Si(110) on AlGaAs$_{2}$(112) [zincblende (110)], lattice match 3 by r2SCAN+rVV10 → work of separation W$_{sep}$ 2.40 J m-2, shortest cross-interface distance d$_{min}$ 2.39 Å, interface dipole potential step 0.33 eV
Im-3m Fe(110) on P21/c XeF4(10-2) by r2SCAN+rVV10 (remark: this method failed a lab check: work of separation) → ideal work of separation 4.13 J m-2
NbRu(101) on SrSn$_{2}$As$_{2}$(0001) by r2SCAN+rVV10 → ideal work of separation 1.80 J m-2, shortest film–substrate distance 2.57 Å, CPD 0.79 eV
P-4m2 CdZnTe2(100) [zincblende (110)] on P6/mmm Li3N(10-10) by r2SCAN+rVV10 → ideal work of separation 0.69 J m-2, shortest film–substrate distance 2.19 Å, interface dipole barrier 1.42 eV
I4/mmm Dy2O2Te(103) on P-4m2 AlGaAs2(100) [zincblende (110)] by r2SCAN+rVV10 → ideal work of separation 0.94 J m-2, shortest film–substrate distance 1.84 Å, interface dipole barrier -1.51 eV
orthorhombic SrZrO$_{3}$(010) on SrS(100) by r2SCAN+rVV10 → ideal work of separation 1.74 J m-2, shortest film–substrate distance 2.59 Å, interface dipole barrier -0.43 eV
CoAl(110) on SrSn(010) by r2SCAN+rVV10 → ideal work of separation 1.38 J m-2, shortest film–substrate distance 2.67 Å, CPD 2.84 eV
K(110) on Nb$_{3}$B$_{2}$(100) by r2SCAN+rVV10 → ideal work of separation 1.00 J m-2, shortest film–substrate distance 3.05 Å, CPD -1.54 eV
P4/mmm FePd(001) on Pm-3m TlCl(100) by r2SCAN+rVV10 (remark: this method failed a lab check: work of separation) → ideal work of separation 0.70 J m-2
V$_{3}$Sb(110) on TiGa$_{3}$(101) by r2SCAN+rVV10 → ideal work of separation 4.66 J m-2, shortest film–substrate distance 2.45 Å, CPD -0.71 eV
Mg(0001) coating on anti-rutile-type Ti$_{2}$N(110) by r2SCAN+rVV10 → ideal work of separation 2.20 J m-2, work of adhesion (lesser of the work of separation and twice the metal surface energy) 1.33 J m-2, equilibrium contact angle 0 deg, equilibrium interface separation d$_{eq}$ 1.83 Å
PtSn(10$\bar{1}$1) on SiC(110) (F$\bar{4}$3m) by r2SCAN+rVV10 (remark: this method failed a lab check: work of separation) → ideal work of separation 2.48 J m-2